DFT results

W2O2(PO4)(P2O7) (space group P21/c) by r2SCAN+U → crystal density 3.95 g cm⁻³, energy relative to competing phases 4 meV/atom
hexagonal RhCo₃ (space group P6̄m2), double counting: fixed, kelvin: 300 by r2SCAN+DMFT at 300 K with a fixed double counting, paramagnetic → DMFT gap in the paramagnetic phase 0.0 eV, DMFT long-time local moment along one axis in the paramagnetic state, maximum over sites 0.51 μ_B, largest single-axis instantaneous local moment from dynamical mean-field theory 1.59 μ_B
cubic In₃₁NbSb₃₂ (space group P4̄3m) by r2SCAN+rVV10 → compression modulus 47 GPa
tetragonal Cu₃AsO₄ (space group I4̄2m) by r2SCAN meta-GGA → magnetic moment per atom 0.0 μB per atom